Computed values

* TlNi2GeO3(AsO4) (R-3): r2SCAN+U+rVV10 bulk modulus K 86 GPa